First-principles data

zinc-blende AlAs (F-43m), Br on As's site
functional: HSE06
distance from the Br atom to its nearest neighbour, Al (charge +2): 2.72 Å
displacement of the Br atom from the lattice site (charge +2): 0.04 Å
distance from the Br atom to its nearest neighbour, Al (charge +1): 2.64 Å
displacement of the Br atom from the lattice site (charge +1): 0.11 Å
distance from the Br atom to its nearest neighbour, Al (charge 0): 2.64 Å
displacement of the Br atom from the lattice site (charge 0): 0.07 Å